First-principles data

Q: What does DD-r2SCANH with spin-orbit coupling give for Tl2Ti4O9 (C2/m)?
A: The calculated band gap is 4.45 eV.

Task: estimate the PBEsol, with HSE06's band energies result for Be2SeS (P-4m2, tetragonal).
Answer: acoustic phonons' share of the holes' resistance, to the nearest 5% 15 %, momentum relaxation time of holes 91 fs, hole mobility along c, where the crystal is tetragonal, trigonal or hexagonal 230 cm²/(V s), hole mobility from full matrix elements, along the best axis 270 cm²/(V s), size of the Seebeck coefficient with 10¹⁸ holes per cm³, by that model 390 μV/K and holes' density-of-states mass on HSE06's bands 0.56 mₑ

Q: What does HSE give for ZnIn2SnO6 (Ibca)?
A: The calculated least direct gap is 2.65 eV.

Task: estimate the r2SCANh result for Tb2TiO5 (Pnma, orthorhombic).
Answer: volume 13.5 Å³ per atom

Q: What does r2SCAN, from the optical spectrum give for Zr5Sb3S (P63/mcm, hexagonal)?
A: The plasma energy of the free electrons is 2.83 eV.

Task: estimate the HSE result for Mg4ZnS5 (R3m).
Answer: calculated band gap 3.92 eV

Task: estimate the r2SCAN+rVV10 result for Sc2Se3 (Fddd, orthorhombic).
Answer: bulk modulus 54 GPa

Q: What does MPB, on r2SCAN with the gap of HSE06 give for Ruddlesden–Popper Sr3Ti2O7 (I4/mmm, tetragonal)?
A: The shortest wavelength at which a waveguide's dispersion is anomalous is 683 nm.

Q: What does Boltzmann transport with scattering in proportion to the density of states (r2SCAN's bands fitted to HSE06's, with spin-orbit coupling) give for In6Se7 (P21/m, monoclinic) (temperature: 600, bands: hse06, doping: 19)?
A: The Seebeck coefficient with 10¹⁹ electrons per cm³ at 600 K, with scattering in proportion to the density of states is -173 μV/K and the Seebeck coefficient with 10¹⁹ holes per cm³ at 600 K, with scattering in proportion to the density of states is 189 μV/K.

Q: What does r2SCAN+U give for Mn3TeO6 (R-3, rhombohedral)?
A: The shear modulus is 51 GPa and the Young's modulus is 136 GPa.

Task: estimate the r2SCAN+rVV10, from the Fermi surface result for LuSc3Mn4Si4 (Pm).
Answer: mean plasma frequency 1.46 eV

Task: estimate the r²SCAN result for Sc2Ir3Ga9 (Cmcm, orthorhombic).
Answer: formation energy -0.66 eV per atom

Task: estimate the r²SCAN result for the (1 0 0) surface of MnPdO4 (Cmmm, orthorhombic).
Answer: work function 7.13 eV

Q: What does derived from HSE06 and from r2SCAN's bands fitted to HSE06's (with spin-orbit coupling) give for Sc2SeS2 (Immm, orthorhombic)?
A: The calculated band gap with spin-orbit coupling is 2.08 eV.

Task: estimate the r2SCAN+U result for FeV2O6 (C2/c, monoclinic).
Answer: density 3.43 g/cm³ and energy above competing phases 15 meV/atom

Task: estimate the a calculation of effective masses (r2SCAN on HSE06+D3's structure, without spin-orbit coupling) result for B3 BeTe.
Answer: mean hole mass 0.382 mₑ, hole mass in the lightest direction 0.38 mₑ, hole mass in the heaviest direction 0.38 mₑ, density-of-states mass of the holes 1.31 mₑ, holes' distance to the next band at their edge 0.00 eV and holes' least distance to the next band, among the states near their edge 0.00 eV